Within scalar-relativistic r²SCAN, an isolated pair of neutral Zn and Ge atoms (lowest electronic state found, relative to the separate atoms) (remark: not checked against measurements) is found to have a two-body interaction energy at 1.2 Å separation of 38.74 eV, a two-body interaction energy at 1.3 Å separation of 24.43 eV, a two-body interaction energy at 1.4 Å separation of 15.38 eV, a two-body interaction energy at 1.5 Å separation of 9.524 eV, a two-body interaction energy at 1.6 Å separation of 5.684 eV and a two-body interaction energy at 1.8 Å separation of 1.493 eV. Within HSE06 ΔSCF on r²SCAN+rVV10 geometries, a surface O atom (bonded to H and Si, and to Hf of the adsorbate; 3.3 Å below the adsorbate-free surface's top heavy atom) beside intact adsorbed HfF4 on α-cristobalite SiO$_{2}$(101) slab terminated by 2.4 Me3SiO and 2.4 OH groups per nm² of surface (coverage 0.61 per nm²) (remark: its lab check passed, but had no case like this; one of several forms of this termination) is found to have a BE(O 1s) relative to E$_{vac}$ of the surface prior to adsorption (single-line experimental calibration) of 539.08 eV and an O 1s BE shift from the substrate signal of 1.85 eV. Ti on Zn's site in ZnInGaO4 (R3m) (in the growth that favours it most, with chemical potentials relative to the elements of -3.92 eV for Ti and -0.21 eV for Zn) was studied in r²SCAN with HSE06 band edges + a polaron self-interaction correction (remark: not checked against measurements), where its formation energy (charge +1, Fermi level at VBM) equals -2.64 eV. a free-standing ($\bar{1}$11) slab of monoclinic (P21/c) Hf$_{0.5}$Zr$_{0.5}$O$_{2}$ with 5 cation layers (Hf and Zr in alternate planes, with 1 HF taken up on each face per 44 Å² cell) was studied in r²SCAN+rVV10 (remark: not checked against measurements), where its surface stress component parallel to the 6.73 Å lattice vector (positive = tensile) equals 2.98 N/m, its transverse surface stress (90° to the 6.73 Å cell axis, tensile > 0) equals 3.19 N/m and its shear surface stress abs(f$_{12}$) (axis 1 along the 6.73 Å lattice vector) equals 0.81 N/m. An F atom (bonded to Si, and to Ru of the surface) of intact adsorbed SiMe3F on clean (0001) surface of ruthenium (coverage 0.99 per nm²) was studied in RPBE ΔSCF on r²SCAN+rVV10 geometries (remark: not checked against measurements; at best metastable, as a reacted form is lower), where its core-level F 1s binding-energy shift (relative to F bonded to Si in gaseous SiMe3F, after adding the adsorbate-free surface's work function) equals -0.98 eV. A N vacancy defect (VN) in sinoite (Si$_{2}$N$_{2}$O) (charge 0, spin 1/2, about C1 symmetry, nucleus: Si with 1 O at 1.65 Å and 2 N at 1.77 Å, 2.77 Å from the atom with the most spin) was studied in PBEsol on HSE06 geometries (remark: a lower, rearranged state exists; the state is in doubt), where its spin density integrated over the atom's Voronoi cell equals 0.124 electrons. Within RPBE//rev-vdW-DF2, the reaction 6 Al(N(CH3)2)3(g) + 1/2 [ScI3]2(g) → Al3Sc(s) + 3 AlI(g) + 18 CH3NCH2(g) + 9 H2(g) (remark: this method missed its lab check, putting depositions too far uphill) is found to have a reaction energy (electronic) of 25.28 eV, a ΔG$_{rxn}$ (200 °C, each gas at 1 bar) of 5.04 eV, a ΔG$_{rxn}$ (300 °C, each gas at 1 bar) of 1.51 eV and a ΔG$_{rxn}$ (400 °C, each gas at 1 bar) of -2.03 eV. Within rev-vdW-DF2//r²SCAN+rVV10, the reaction MoCl5 → MoCl4* + Cl* on amorphous HfO$_{2}$ surface with an OH density of 6.7 nm⁻² (1.19 nm² cell) (remark: r2SCAN+rVV10 missed its lab check on barriers; includes a rearrangement of the surface; one patch of a glass that a learned potential made; other bonds change too) is found to have an activation barrier from the adsorbed state of 0.30 eV. Within PBEsol on HSE06 geometries, Na incorporated on the Ga sublattice (NaGa) in Ga1 N1 (charge +1, spin 3/2, about C3v symmetry, nucleus: Ga with 4 N at 1.93 to 1.94 Å, 1.94 Å from the atom with the most spin, mean of 6 alike) is found to have a ⁶⁹Ga quadrupole coupling constant of 9.45 MHz and a spin density integrated over the atom's Voronoi cell of -0.001 electrons. the reaction MoCp(CO)2* → Mo(CO)2* + (Cp)* on Mo(110) was studied in r²SCAN+rVV10//rev-vdW-DF2 (remark: the same calculation in rev-vdW-DF2 missed its lab check; a much lower path may exist; DFT didn't follow the whole path), where its activation barrier relative to the adsorbed reactant equals 1.82 eV. Within HSE06 on r²SCAN+rVV10 geometries, a free-standing (110) film of 4 cation layers cut from rutile (P42/mnm) TiO2 (2×1 cell, with 1 × (O replaced by 2 F) on each face per 38 Å² cell) (remark: this method missed its lab check; the k-mesh can miss a band edge) is found to have an E$_{vac}$ − E$_{VBM}$(bulk) averaged over both surfaces of 8.85 eV. Ru incorporated on the Si sublattice (RuSi) in zinc-blende GeSi (F$\bar{4}$3m, no. 216) (with the pure elements as reservoirs) was studied in r²SCAN with HSE06 band edges (remark: not checked against measurements), where its midgap formation energy equals 1.35 eV and its thermodynamically stable charge state at E$_{F}$ = E$_{VBM}$ + E$_{g}$/2 equals 0.00 e. Within B3LYP-D4/C-PCM, the third transition state in the aqueous cleavage of the Si-O bond of Si(CH=CH2)(OH)2-OSiH3 (a cluster model of a low-k film or a silane's monolayer) by HF (3 further explicit waters, etchant at 1 mol/L, associative path; at this point: Si-O breaks) is found to have an internuclear distance of the scissile Si–O bond to the leaving group of 2.179 Å and an imaginary frequency magnitude of 56 1/cm. the C11b WSi2(110) / one sheet of graphene / C11b WSi2(110) junction (listed from the bottom up, matched at 4:13:4 surface cells, strained by up to 1.2%, each crystal's close-packed rows turned from the last one's by 16° then 16°, taking the sheet's zigzag rows) was studied in PBEsol + Landauer transport (remark: the same calculation in r2SCAN missed its lab check on sharp joins of pure metals; an idealized interface; sensitive to the cell, as the crystal has few channels; a lower structure may exist), where its specific resistance equals 24.8 fΩ m², its R̄ equals 77.7 % and its area-normalized Landauer conductance equals 0.03128 ×10¹⁵ S/m². a parallel bilayer of H-MoTe2 in AbA AbA stacking (at +4% biaxial strain, sites lettered from the bottom, anions in capitals) was studied in r²SCAN+rVV10 (remark: not checked against measurements), where its total energy referenced to the AbA BcB-stacked structure equals 98.84 meV per unit cell and its vdW gap d$_{vdW}$ (atomic plane to atomic plane) equals 4.262 Å. Within RPBE//r²SCAN+rVV10, the reaction Zr* + 4 F* + 2 Si(CH3)3(OCH3)(g) → Zr vacancy + ZrF2(OCH3)2(g) + 2 SiF(CH3)3(g) at a top Zr atom (originally bonded to 6 F) on beta-ZrF$_{4}$ (100) (1.54 nm² cell) (remark: r2SCAN+rVV10 missed its lab check on which materials etch) is found to have an energy of the overall reaction per atom removed of 0.34 eV. gas-phase negative ion formation via e⁻ + LaOBr → LaO + Br⁻ was studied in r²SCAN-D4//ωB97X-D3(BJ) (remark: not checked against measurements), where its thermodynamic threshold energy at 0 K equals 1.08 eV. Within transition-state theory on HSE06-D3(BJ)//r²SCAN+rVV10, butanethiol adsorbed on β-Si$_{3}$N$_{4}$(0001) with 6.0 × 10¹⁴ cm⁻² OH and 6.0 × 10¹⁴ cm⁻² NH (1.50 nm² cell, gas at 10 Pa) (remark: not checked against measurements; the slab has a lower form) is found to have a log₁₀ of the equilibrium fractional surface coverage of the undissociated molecule at 250 °C, reactions excluded of -7.6. Within PBEsol ΔSCF on r²SCAN+rVV10 geometries, an N atom (in C12H33HfN4; bonded to H, 2 C and Hf) of reacted Hf(NEtMe)4 (turned into C12H33HfN4 (with H from the slab, on O)) on Si(100)-(2×1) with every dimer capped by one OH and one H, the OH groups aligned on one side of the row (coverage 0.42 per nm²) (remark: its lab check passed, but had no case like this; other products may be lower) is found to have a BE(N 1s) relative to E$_{vac}$ of the surface prior to adsorption (single-line experimental calibration) of 404.43 eV. interstitial O at the Σ9 (221)[1-10] symmetric tilt grain boundary in CsCl-type RuAl (1.25 solute atoms per nm²) was studied in RPBE (remark: not checked against measurements), where its energy of segregation from the same kind of site in bulk RuAl to the most stable site (negative if bound) equals -1.28 eV. Within scalar-relativistic PBE0, an isolated system of one neutral manganese atom and one neutral barium atom (lowest electronic state found, head-on collision, by centre-of-mass energy) (remark: not checked against measurements) is found to have a distance of closest approach at 1000 eV of 0.620 Å and a distance of closest approach at 3000 eV of 0.4454 Å. Within optB88-vdW on rev-vdW-DF2 geometries, an ordered monolayer of the phosphonic acid C4H11O3P (R-PO(OH)2 → RPO3* + H2, R = butyl) on bare TiN(100) (3.74 molecules per nm², 1 per cell) (remark: this kind of calculation missed its lab check; such changes were mostly too negative; noisy by about 0.05 eV) is found to have a Φ$_{coated}$ − Φ$_{uncoated}$ of 0.65 eV. Within r²SCAN-D4//ωB97X-D3(BJ), gaseous InH(NMe3) (name: hydrido(trimethylamine)indium) (remark: not checked against measurements; the ion is at best metastable) is found to have a vertical detachment energy of the anion (weakly bound fragments) of 0.49 eV. An O atom (neighbours Zn at 2.06 Å (which has 4 O), In at 2.11 Å (5 O), In at 2.13 Å (5 O), In at 2.15 Å (6 O); 2.65 Å from the defect) at an O vacancy holding one H (charge +1; as H on metal; the missing O was bonded to 3 In and 1 Zn; nearest metals Zn at 2.0 Å, In at 2.2 Å, In at 2.2 Å, In at 2.7 Å and Zn at 3.3 Å) in indium zinc oxide (amorphous, 1 In per 1 Zn) was studied in r²SCAN ΔSCF (remark: not checked against measurements; a learned potential made the glass; without the cell's charged background, about 0.2 eV higher per unit of positive charge), where its O 1s core-level binding energy shift relative to the O average in the defect-free film equals 0.29 eV.